First-principles data

With HSE06, we obtain for Ag2Se (disilver selenide) (space group Cmcm) (remark: doubtful: it includes the strain energy of another functional's geometry) an energy per atom referenced to the P212121 structure of 53.11 meV atom⁻¹.